LaVO3 (space group C2/m) / DFT (r2SCAN) / theoretical density: 6.576 g cm⁻³ / average nearest-neighbor distance: 2.073 Å / lattice constant a: 9.603 Å / lattice parameter b: 5.493 Å / c lattice constant: 5.609 Å / lattice angle β of the conventional cell: 125.7 °
IrAgPtNiAl4 (space group #47) / DFT (PBEsol) / theoretical density: 9.912 g cm⁻³ / average nearest-neighbor distance: 2.588 Å / lattice constant a: 2.879 Å / lattice parameter b: 5.782 Å / c lattice constant: 6.660 Å / average nearest-neighbor distance at the 8-coordinate Ir site: 2.556 Å
Ir4Ru5 (space group #139) / DFT (r2SCAN) / theoretical density: 16.90 g cm⁻³ / average nearest-neighbor distance: 2.688 Å / lattice constant a: 2.699 Å / c lattice constant: 34.39 Å / average nearest-neighbor distance at the 12-coordinate Ir site: 2.713 Å
Rb2SCl4Br2 (space group #139) / hybrid DFT (HSE06) / theoretical density: 3.097 g cm⁻³ / average nearest-neighbor distance: 2.638 Å / lattice constant a: 7.302 Å / c lattice constant: 10.15 Å / average nearest-neighbor distance at the 12-coordinate Rb site: 3.637 Å